DFT results

We ran DFT-LDA on a neutral Te vacancy (site 5 of 5) in Bi3SbSTe5 (Cm) (30-atom cell, from the pure elements) and found that its formation energy E_f is 1.81 eV.
When a neutral O interstitial in La3Ru2Zn9 intermetallic (C2/m, monoclinic) (28-atom cell, from the pure elements) is calculated with optB88-vdW (remark: doubtful: it includes the strain energy of another functional's geometry), the formation energy E_f is -3.89 eV.
When the neutral K vacancy in potassium titanium sulfide (KTiS2) (R3m, rhombohedral) (28-atom cell, from the pure elements) is calculated with DFT-LDA (remark: doubtful: it includes the strain energy of another functional's geometry), the formation energy E_f is 1.06 eV.
When a neutral B interstitial in Ta3Cr intermetallic (P4/mmm, tetragonal) (32-atom cell, Cr-rich) is calculated with HSE06 hybrid DFT (remark: doubtful: it includes the strain energy of another functional's geometry), the formation energy E_f is -0.63 eV.
We ran r2SCAN+D3(BJ)-ATM on a neutral Zn-on-Cd antisite in CdSnZnO3 (P21/m) (24-atom cell, from the pure elements) and found that its formation energy E_f is 0.11 eV.
We ran DFT-LDA on the neutral Pt vacancy (next to 1 Ni, 8 Pt and 3 Zn) in Pt6NiZn2 intermetallic (Fmmm, orthorhombic) (27-atom cell, from the pure elements) (remark: doubtful: it includes the strain energy of another functional's geometry) and found that its formation energy E_f is 2.12 eV.
We ran SevenNet-0 (machine-learned potential) on the neutral Fe vacancy in Fe3PtNi4 intermetallic (R-3m, rhombohedral) (32-atom cell, from the pure elements) and found that its formation energy E_f is 1.01 eV.
When the neutral O vacancy (next to 2 Ga and 1 Ta) in gallium tantalum oxide (GaTaO4) (Pnc2, orthorhombic) (24-atom cell, from the pure elements) is calculated with MACE-MPA-0 (machine-learned potential), the formation energy E_f is 5.04 eV.
When a neutral Cr vacancy in NbWCr2 (P4/mmm) (32-atom cell, from the pure elements) is calculated with r2SCAN+rVV10 (remark: doubtful: it includes the strain energy of another functional's geometry), the formation energy E_f is 2.58 eV.
We ran DFT-LDA on the neutral Ti vacancy (site 1 of 3) in Ti3Si5C8 (Pm, monoclinic) (32-atom cell, from the pure elements) (remark: doubtful: it includes the strain energy of another functional's geometry) and found that its formation energy E_f is 3.74 eV.
We ran rev-vdW-DF2 on the neutral Te vacancy (site 1 of 3) in ordered HfSe1.4Te0.6 (P3m1, trigonal) (45-atom cell, from the pure elements) (remark: doubtful: it includes the strain energy of another functional's geometry) and found that its formation energy E_f is 3.06 eV.
When neutral antisite Sb on the S sublattice in Sb4Te2S (R-3m, rhombohedral) (28-atom cell, from the pure elements) is calculated with rVV10, the formation energy E_f is 1.27 eV.